Q: What does HSE06+D3 give for cubic Ne (neon) (#229) (ε_biax = +1% in the (001) plane)?
A: The calculated band-gap energy is 14.7 eV.
Experiment gives unstrained Ne (solid) a band gap of 21.69 eV (ionization to conduction band bottom).

Q: What does HSE06 hybrid DFT give for 1T-palladium diselenide (under uniaxial strain of +2% in the [1-100] direction)?
A: The near-Fermi-level density of states (DOS, window half-width ≈ 0.2 eV) is 0.294 states/eV per atom, the average band velocity magnitude at E_F is 5.178 10⁵ m/s, the strain energy is 2.350 meV/atom and the uniaxial tensile stress (negative in compression) is 1.873 GPa.